We ran HSE06 ΔSCF on r2SCAN geometries on the complex formed by a barium dopant on a hafnium site and a fluorine dopant on an oxygen site in monoclinic HfO₂ (charge -3, on the O site with 3 Hf at 2.04 to 2.14 Å, atom: F with 2 Hf at 2.04 to 2.28 Å, 3 O at 2.26 to 2.58 Å and 1 Ba at 2.51 Å, part of the defect) (remark: such values missed their lab check, which had only other elements) and found that its core-level F 1s binding-energy shift (relative to F on O's site at charge +1) is -2.01 eV.